Compound & Space group & Functional & Calculated band-gap energy [eV] \\
\hline
K2BiIrO6 & Fm-3m & DFT-r2SCAN & 0.00 \\